1. gaseous Cu(OtBu), name: (tert-butoxo)copper: binary-encounter-Bethe (BEB) theory on Hartree-Fock orbitals with an ωB97M-V threshold (remark: not checked against measurements; Hartree-Fock's electronic state may differ from DFT's) ⟨σ_ion v⟩ for Maxwellian electrons at kT_e = 2 eV 5.2e-16 m³/s, ⟨σ_ion v⟩ for Maxwellian electrons at kT_e = 3 eV 3.4e-15 m³/s, ⟨σ_ion v⟩ for Maxwellian electrons at kT_e = 5 eV 1.9e-14 m³/s, ⟨σ_ion v⟩ for Maxwellian electrons at kT_e = 10 eV 9.8e-14 m³/s